| Compound | Symmetry | Theory | Remark | Result |
|---|---|---|---|---|
| Al1 As3 Bi1 In3 | R3m | PET-MAD-S 1.6 (machine-learned potential) | - | elastic constant C44 22.08 GPa; ν (Hill average) 0.307; longitudinal acoustic velocity (polycrystalline average) 3.808 km/s; polycrystalline transverse sound velocity 2.009 km/s; Debye temperature from elastic constants 217.3 K |
| ordered GaAs0.8Sb0.2 | I-4m2 | PET-OMAD-S (machine-learned potential) | - | elastic constant C44 46.21 GPa; ν (Hill average) 0.249; hardness (Vickers, empirical estimate) 5.361 GPa; longitudinal acoustic velocity (polycrystalline average) 4.448 km/s; polycrystalline transverse sound velocity 2.571 km/s; Debye temperature from elastic constants 295.4 K |
| C1 N3 Nb3 Ti1 | P4mm | PET-OMAD-S (machine-learned potential) | - | elastic constant C44 107.4 GPa; ν (Hill average) 0.284; longitudinal acoustic velocity (polycrystalline average) 7.826 km/s; polycrystalline transverse sound velocity 4.299 km/s; Debye temperature from elastic constants 653.6 K |
| Fe1 Nb1 Pd1 Pt1 | I-4m2 | PET-OMat-S (machine-learned potential) | - | elastic constant C44 109.3 GPa; ν (Hill average) 0.328; longitudinal acoustic velocity (polycrystalline average) 4.760 km/s; polycrystalline transverse sound velocity 2.411 km/s; Debye temperature from elastic constants 325.4 K |
| chalcopyrite MgSnAs2 | I-42d | PBEsol | - | elastic constant C44 30.49 GPa; highest zone-center phonon frequency of the computed cell 284.2 1/cm; ν (Hill average) 0.316; longitudinal acoustic velocity (polycrystalline average) 4.256 km/s; polycrystalline transverse sound velocity 2.207 km/s; Debye temperature from elastic constants 243.4 K |
| Ga2 In1 Sb3 | P63mc | PET-OMAD-S (machine-learned potential) | - | elastic constant C44 19.61 GPa; ν (Hill average) 0.284; hardness (Vickers, empirical estimate) 3.430 GPa; longitudinal acoustic velocity (polycrystalline average) 3.662 km/s; polycrystalline transverse sound velocity 2.010 km/s; Debye temperature from elastic constants 213.5 K |
| Pt2 Rh1 Sc1 | P4/mmm | PET-MAD-S 1.6 (machine-learned potential) | - | elastic constant C44 117.7 GPa; ν (Hill average) 0.287; longitudinal acoustic velocity (polycrystalline average) 4.586 km/s; polycrystalline transverse sound velocity 2.506 km/s; Debye temperature from elastic constants 334.1 K |
| Si4 Ti1 Zn2 Zr1 | P4mm | PET-OMAD-S (machine-learned potential) | - | elastic constant C44 86.02 GPa; ν (Hill average) 0.225; longitudinal acoustic velocity (polycrystalline average) 6.494 km/s; polycrystalline transverse sound velocity 3.866 km/s; Debye temperature from elastic constants 519.9 K |
| CdZn4Te5 | R3m | PET-OMAD-S (machine-learned potential) | - | elastic constant C44 18.14 GPa; ν (Hill average) 0.304; longitudinal acoustic velocity (polycrystalline average) 3.582 km/s; polycrystalline transverse sound velocity 1.899 km/s; Debye temperature from elastic constants 205.2 K |
| Co1 Mo1 Ru2 | P4/mmm | PET-OMat-S (machine-learned potential) | - | elastic constant C44 186.4 GPa; ν (Hill average) 0.274; longitudinal acoustic velocity (polycrystalline average) 6.357 km/s; polycrystalline transverse sound velocity 3.545 km/s; Debye temperature from elastic constants 495.1 K |
| Ge1 Hf1 Ir1 Li1 | F-43m | PBEsol | - | elastic constant C44 107.4 GPa; ν (Hill average) 0.303; longitudinal acoustic velocity (polycrystalline average) 4.598 km/s; polycrystalline transverse sound velocity 2.442 km/s; Debye temperature from elastic constants 330.3 K |
| As1 In4 P2 Sb1 | I-4 | GFN1-xTB (tight binding) | - | elastic constant C44 17.44 GPa; ν (Hill average) 0.384; hardness (Vickers, empirical estimate) 2.250 GPa; longitudinal acoustic velocity (polycrystalline average) 3.892 km/s; polycrystalline transverse sound velocity 1.690 km/s; Debye temperature from elastic constants 185.9 K |
| Cu1 Ir2 Zr1 | P4/mmm | PET-OMat-S (machine-learned potential) | - | elastic constant C44 112.1 GPa; ν (Hill average) 0.301; longitudinal acoustic velocity (polycrystalline average) 4.825 km/s; polycrystalline transverse sound velocity 2.574 km/s; Debye temperature from elastic constants 344.9 K |
| ordered AlAs0.5Sb0.5 | R3m | PET-OMAD-S (machine-learned potential) | - | elastic constant C44 28.33 GPa; ν (Hill average) 0.267; hardness (Vickers, empirical estimate) 4.721 GPa; longitudinal acoustic velocity (polycrystalline average) 4.951 km/s; polycrystalline transverse sound velocity 2.792 km/s; Debye temperature from elastic constants 312.4 K |
| B1 Dy1 Pt1 Rh2 | P4/mmm | PET-OMat-S (machine-learned potential) | - | elastic constant C44 47.23 GPa; ν (Hill average) 0.331; longitudinal acoustic velocity (polycrystalline average) 4.682 km/s; polycrystalline transverse sound velocity 2.353 km/s; Debye temperature from elastic constants 317.6 K |
| SrMg2Y | P4/mmm | MACE-MPA-0 (machine-learned potential) | - | elastic constant C44 24.57 GPa; ν (Hill average) 0.250 |
| Co1 Ni2 Sc3 | P4/mmm | SevenNet-0 (machine-learned potential) | - | elastic constant C44 25.17 GPa; ν (Hill average) 0.404; longitudinal acoustic velocity (polycrystalline average) 5.225 km/s; polycrystalline transverse sound velocity 2.099 km/s; Debye temperature from elastic constants 283.1 K |
| Hf1 N6 Nb3 Ti2 | P3m1 | PET-OMAD-S (machine-learned potential) | - | elastic constant C44 126.8 GPa; ν (Hill average) 0.273; longitudinal acoustic velocity (polycrystalline average) 7.317 km/s; polycrystalline transverse sound velocity 4.088 km/s; Debye temperature from elastic constants 624.5 K |
| Ag1 Si1 Sr1 | I-4m2 | PET-MAD-S 1.6 (machine-learned potential) | - | elastic constant C44 25.69 GPa; ν (Hill average) 0.300; longitudinal acoustic velocity (polycrystalline average) 4.210 km/s; polycrystalline transverse sound velocity 2.249 km/s; Debye temperature from elastic constants 255.2 K |
| Cd2 Mg1 S2 Te1 | P3m1 | PBEsol | - | elastic constant C44 12.32 GPa; ν (Hill average) 0.360; longitudinal acoustic velocity (polycrystalline average) 3.975 km/s; polycrystalline transverse sound velocity 1.859 km/s; Debye temperature from elastic constants 207.5 K |
| Cu7 V1 | Fm-3m | PBEsol | - | elastic constant C44 83.51 GPa; max. atomic spin moment ms 2.040 μ_B; ν (Hill average) 0.359; longitudinal acoustic velocity (polycrystalline average) 5.086 km/s; polycrystalline transverse sound velocity 2.388 km/s; Debye temperature from elastic constants 351.5 K |
| Cu2 Se4 Sn1 Zn1 | I-42m | PET-OMAD-S (machine-learned potential) | - | elastic constant C44 34.46 GPa; ν (Hill average) 0.331; longitudinal acoustic velocity (polycrystalline average) 4.069 km/s; polycrystalline transverse sound velocity 2.046 km/s; Debye temperature from elastic constants 241.5 K |
| Nb3 Ti4 | R-3m | PET-OMAD-S (machine-learned potential) | doubtful: it relaxed to a cell whose proportions differ from the given one's by over 8% | elastic constant C44 4.27 GPa; ν (Hill average) 0.465; longitudinal acoustic velocity (polycrystalline average) 4.359 km/s; polycrystalline transverse sound velocity 1.119 km/s; Debye temperature from elastic constants 148.6 K |
| Au1 Cu1 Sn1 | F-43m | r2SCAN | - | elastic constant C44 19.65 GPa; ν (Hill average) 0.415; longitudinal acoustic velocity (polycrystalline average) 3.351 km/s; polycrystalline transverse sound velocity 1.279 km/s; Debye temperature from elastic constants 161.8 K |